bilayer of α-In2Se3-type Al2Te3 (fourfold side down) with its upper layer shifted 5/12 of the cell's long diagonal from AbBcA AbBcA stacking, sites lettered from the bottom, anions in capitals, AbBcA BcCaB is at 1/3 / r2SCAN+rVV10 (remark: not checked against measurements; rough, as the gap is nearly or fully closed) / ΔE relative to AbBcA BcCaB stacking 10.23 meV per unit cell / perpendicular distance between facing atomic planes of neighbouring layers 3.613 Å / electrostatic potential of the top vacuum region relative to the bottom one -2527.9 mV